- HgBeTe2 (space group Pmc21), at 300 K: r²SCAN+rVV10 upper cut-off frequency enclosing 50% of the integrated spectral thermal conductivity κ(ω) for 100 nm grains 43 cm⁻¹, upper cut-off frequency enclosing 90% of the integrated spectral thermal conductivity κ(ω) for 100 nm grains 108 cm⁻¹
- SrRh2(SeO3)4 (space group P2/m), at 300 K: r²SCAN upper cut-off frequency enclosing 50% of the integrated spectral thermal conductivity κ(ω) for 100 nm grains 75 cm⁻¹, upper cut-off frequency enclosing 90% of the integrated spectral thermal conductivity κ(ω) for 100 nm grains 230 cm⁻¹
- BaSi(BO₃)₂ (space group R-3), 600 K: r²SCAN upper cut-off frequency enclosing 50% of the integrated spectral thermal conductivity κ(ω) for 100 nm grains 191 cm⁻¹, upper cut-off frequency enclosing 90% of the integrated spectral thermal conductivity κ(ω) for 100 nm grains 545 cm⁻¹
- AgInTe2 (space group P-4m2), at 300 K: r²SCAN+rVV10 upper cut-off frequency enclosing 50% of the integrated spectral thermal conductivity κ(ω) for 100 nm grains 34 cm⁻¹, upper cut-off frequency enclosing 90% of the integrated spectral thermal conductivity κ(ω) for 100 nm grains 81 cm⁻¹
- MnAuO₃ (space group P2₁/m), 300 K: r²SCAN+U upper cut-off frequency enclosing 50% of the integrated spectral thermal conductivity κ(ω) for 100 nm grains 90 cm⁻¹, upper cut-off frequency enclosing 90% of the integrated spectral thermal conductivity κ(ω) for 100 nm grains 269 cm⁻¹
- CaPdSeO₆ (space group P312), 300 K: r²SCAN upper cut-off frequency enclosing 50% of the integrated spectral thermal conductivity κ(ω) for 100 nm grains 111 cm⁻¹, upper cut-off frequency enclosing 90% of the integrated spectral thermal conductivity κ(ω) for 100 nm grains 238 cm⁻¹
- ramsdellite manganese(IV) oxide (space group Pnma), 300 K: r²SCAN+U upper cut-off frequency enclosing 50% of the integrated spectral thermal conductivity κ(ω) for 100 nm grains 173 cm⁻¹, upper cut-off frequency enclosing 90% of the integrated spectral thermal conductivity κ(ω) for 100 nm grains 333 cm⁻¹
- Cs₃Sr₂UTe₆ (space group C2/m), 300 K: r²SCAN+rVV10 upper cut-off frequency enclosing 50% of the integrated spectral thermal conductivity κ(ω) for 100 nm grains 32 cm⁻¹, upper cut-off frequency enclosing 90% of the integrated spectral thermal conductivity κ(ω) for 100 nm grains 72 cm⁻¹
- Mg₃VO₄ (space group P2/c), 300 K: r²SCAN+U upper cut-off frequency enclosing 50% of the integrated spectral thermal conductivity κ(ω) for 100 nm grains 181 cm⁻¹, upper cut-off frequency enclosing 90% of the integrated spectral thermal conductivity κ(ω) for 100 nm grains 347 cm⁻¹
- Ba₃Al₁₀GeO₂₀ (space group C2/m), 600 K: r²SCAN upper cut-off frequency enclosing 50% of the integrated spectral thermal conductivity κ(ω) for 100 nm grains 82 cm⁻¹, upper cut-off frequency enclosing 90% of the integrated spectral thermal conductivity κ(ω) for 100 nm grains 459 cm⁻¹
- SrGeV₂O₈ (space group C2/c), 300 K: r²SCAN upper cut-off frequency enclosing 50% of the integrated spectral thermal conductivity κ(ω) for 100 nm grains 63 cm⁻¹, upper cut-off frequency enclosing 90% of the integrated spectral thermal conductivity κ(ω) for 100 nm grains 362 cm⁻¹
- Ba₂CaSi₄B₂O₁₄ (space group I-42m), 600 K: r²SCAN upper cut-off frequency enclosing 50% of the integrated spectral thermal conductivity κ(ω) for 100 nm grains 80 cm⁻¹, upper cut-off frequency enclosing 90% of the integrated spectral thermal conductivity κ(ω) for 100 nm grains 562 cm⁻¹
- CuSbAs2 (space group I-42d), at 600 K: r²SCAN+rVV10 upper cut-off frequency enclosing 50% of the integrated spectral thermal conductivity κ(ω) for 100 nm grains 51 cm⁻¹, upper cut-off frequency enclosing 90% of the integrated spectral thermal conductivity κ(ω) for 100 nm grains 101 cm⁻¹
- HoPO4 (space group I41/amd), at 300 K: r²SCAN upper cut-off frequency enclosing 50% of the integrated spectral thermal conductivity κ(ω) for 100 nm grains 87 cm⁻¹, upper cut-off frequency enclosing 90% of the integrated spectral thermal conductivity κ(ω) for 100 nm grains 196 cm⁻¹
- α-osmium tetraphosphide, 300 K: r²SCAN upper cut-off frequency enclosing 50% of the integrated spectral thermal conductivity κ(ω) for 100 nm grains 101 cm⁻¹, upper cut-off frequency enclosing 90% of the integrated spectral thermal conductivity κ(ω) for 100 nm grains 265 cm⁻¹
- magnesium tin nitride (space group Pna2₁), 600 K: r²SCAN upper cut-off frequency enclosing 50% of the integrated spectral thermal conductivity κ(ω) for 100 nm grains 90 cm⁻¹, upper cut-off frequency enclosing 90% of the integrated spectral thermal conductivity κ(ω) for 100 nm grains 239 cm⁻¹